{"compound": "cubic Cs2KIrH6 (1 1 0)", "space_group": "Fm-3m", "system": "t_film = 9.3 Å", "method": "LDA", "electron affinity [eV]": 2.1}
{"compound": "monoclinic Ti5Ta3C4", "space_group": "Cm", "system": "N at the C position (N_C) (next to 2 Ta and 4 Ti), substitution level 1/8", "method": "HSE06", "remark": "doubtful: it includes the strain energy of another functional's geometry", "substitutional energy [eV]": -1.3}
{"compound": "orthorhombic TiSi2C3", "space_group": "Imm2", "system": "Al at the Si position (Al_Si), substitution level 1/10", "method": "HSE06", "remark": "doubtful: it includes the strain energy of another functional's geometry", "substitutional energy [eV]": 2.0}
{"compound": "Hf2SnS5Se", "space_group": "P3m1", "system": "Br substituting for Se, 1 in 4", "method": "r2SCAN+D3(BJ)", "substitutional energy [eV]": -0.1}
{"compound": "triclinic Sn3Si5C6Ge2", "space_group": "P1", "system": "B at the C position (B_C) (site 4 of 6), substitution level 1/12", "method": "PBEsol", "DOS near EF (about ±0.4 eV) [states/eV per atom]": 0.067}
{"compound": "trigonal Ba2MgF6 (10-10)", "space_group": "P-3m1", "system": "t_film = 9.9 Å", "method": "PBEsol", "VBM depth below vacuum [eV]": 5.9}
{"compound": "La3Cu", "space_group": "Imm2", "system": "(100) surface, 9.0 Å film", "method": "r2SCAN+SOC", "E_vac − EF [eV]": 2.9}
{"compound": "tetragonal TiWN (1 1 0)", "space_group": "I41md", "system": "t_film = 4.5 Å", "method": "PBEsol", "E_vac − EF [eV]": 3.8}